Computed values

crystal, space group, system, functional, remark, result
α-cristobalite SiO2(101) with 4.9 single silanols per nm², -, "O atom (in a molecule with no bond to the surface; bonded to C; accepting 2 H bonds from O) of intact adsorbed acetylacetone (enol), coverage 0.61 per nm²", PBEsol ΔSCF on r²SCAN+rVV10 geometries, not checked against measurements, O 1s binding energy shift relative to O bonded to C in gas-phase acetylacetone 0.58 eV
tBuOH adsorbed on bare TiN(100), -, "molecular adsorbate, areal density 0.86 nm⁻²", rev-vdW-DF2, -, "min. d(O–Ti), adsorbate O to surface Ti 2.29 Å"
"Si(111), with one H on each top Si atom", -, "ordered monolayer of the alkene C14H12 (Si-H* + R-CH=CH2 → Si-CH2CH2R*, R = biphenyl-4-yl)", rev-vdW-DF2, this kind of calculation missed its lab check, "packing density with the lowest energy per molecule among 3.13, 3.91 and 5.21 3.91 molecules/nm²"
layered hexagonal (held flat) Al0.75Sc0.25N with Ga on 8.33% of the cation sites, -, "stress-free, one quasi-random Al32Sc12Ga4N48 cell", r²SCAN+rVV10, -, CN_eff(N) 4.5; average bond length of N 1.999 Å
amorphous form of InGaZnO₄, -, "In atom (bonded to 5 O; 3.41 Å from the defect) at an O vacancy holding one H (charge +1; as H on metal; the missing O was bonded to 2 Ga and 1 Zn; nearest metals Zn at 2.2 Å, Ga at 2.2 Å, Ga at 2.4 Å, Zn at 2.8 Å and Ga at 3.2 Å)", r2SCAN, "such values missed their lab check, which had only other elements; a learned potential made the glass", C_Q(¹¹⁵In) 154 MHz; quadrupolar asymmetry 0.14
reactant complex of the gas-phase protolysis Cu(acac)2 + N2H4 → Cu(NH2NH)(acac) + Hacac, -, "doublet; Hacac: acetylacetone (enol), acac: acetylacetonate", ωB97X-D3(BJ), -, length of the Cu–O bond that is cleaved in the reaction 1.94 Å; Mayer bond order of the reaction's scissile Cu–O bond 1.11; length of the H–N bond that is cleaved in the reaction 1.02 Å; Mayer bond order of the reaction's scissile H–N bond 0.98; Cu-N bond distance (bond that forms during the reaction) 2.36 Å; Mayer bond index of the Cu-N bond that the reaction creates 0.17
monoclinic-phase HfO₂(1̄11) without adsorbates, -, "one impact of a neutral 50 eV Ar atom, incident along the normal, aimed at a point 0.1 Å from the highest atom, which is O, on a line that passes 0.10 Å from O at the top and 1.82 Å from Hf 0.9 Å below the top, slab at 0 K, depths below the host's highest atom, negative above it", r²SCAN molecular dynamics, "one trajectory, not a mean", potential energy gain after 230.4 fs 18.09 eV; potential energy gain after 272.3 fs 20.17 eV
Si-Si scission by HF(aq) (Si model cluster: Si(OH)₃-SiH₂OH), -, "microsolvated by 3 extra waters, 1 mol/L etchant, associative route", LC-ωPBE-D3(BJ)/SMD//B3LYP-D4, this method missed its lab check, Gibbs free energy of the product complex relative to the separated reactants at 25 °C -114.9 kJ/mol
bare Mo(110) slab, -, "F atom (in F3Si; bonded to Si) of reacted SiF4 (split into F3Si (on Mo) and F (on Mo)), adsorbed at a surface density of 0.89 × 10¹⁴ per cm²", PBEsol ΔSCF on r²SCAN+rVV10 geometries, "its lab check passed, but had no case like this; other products may be lower", "binding energy of the F 1s photoemission line (zero at the Fermi level, calibrated using one measured line) 685.87 eV"
the reaction Ru(C6H6)(chd)(g) + 1/3 O3(g) → Ru(s) + 2 C6H6(g) + H2O(g), -, "chd: 1,3-cyclohexadiene", ωB97M-V with measured sublimation enthalpies, this method missed its lab check, ΔH_rxn(298 K) -4.55 eV
gaseous Te(vinyl)2, -, name: divinyltellurium, binary-encounter-Bethe (BEB) theory on Hartree-Fock orbitals with an ωB97M-V threshold, not checked against measurements, maximum total electron ionization cross section σ_max 14.8 Å²; incident electron energy at maximum ionization cross section 64 eV
electron-impact fragmentation of HfHF₂ gas into the cation HfF₂⁺ and the atomic anion H⁻, -, -, CCSD(T)//ωB97X-D3(BJ), not checked against measurements, thermodynamic threshold (T = 0 K) 9.94 eV
cubic Al3 Sc1, "Pm3̄m, #221", "interstitial fluorine atom, most stable position, F coordination: 3 Al + 1 Sc, F source: F₂(g)", r2SCAN, not checked against measurements, solution energy without ZPE correction -2.10 eV; heat of solution with zero-point correction -2.08 eV
hydrogenated amorphous silicon nitride (SiN:H) with 20% H (modelled as Si44N62H26), -, "reaction Si-H + H2O → Si-OH + H2 of one molecule with one Si-H bond, at one 1.49 Å bond picked for a low transition state, with the attacked Si bonded to 1 H and 3 N, and the leaving H to 1 Si", PBE0-D3(BJ) on r²SCAN+rVV10 geometries, not checked against measurements; the glass is a bond-switching model, energy of the molecular precursor state relative to the gas-phase molecule plus the empty glass 0.14 eV
W(110) (clean surface), -, "reaction Hf(NMe2)4 → C8H23HfN4* + H* (by C-H scission; Hf(NMe2)4 = tetrakis(dimethylamido)hafnium) at a full inhibitor layer of butylphosphonic acid (bound by BuPO3H2 → PC4H10O3* + ½ H2; 5.4 per nm²), less one molecule per cell,, surface cell area 1.48 nm²", rev-vdW-DF2//r²SCAN+rVV10, "not checked against measurements; from a constrained structure, not a true saddle; the reference layer relaxed to a lower form", "TS energy relative to separated reactants 4.02 eV; reaction barrier from the adsorbed state 4.63 eV; shift of the transition-state energy by the inhibitor, inhibited less uninhibited surface, each at its best site 7.06 eV"
third saddle point along the reaction coordinate for Ge–Si cleavage by HF₂⁻ in water (SiGe modeled as a Ge(SiH₃)(OH)₂-SiH₃ cluster), -, "3 further explicit waters, etchant at 1 mol/L, associative path; at this point: H transfer", B3LYP-D4/C-PCM, -, Ge-Si bond distance (bond to the leaving group) 4.048 Å; imaginary frequency (absolute value) 1027 cm⁻¹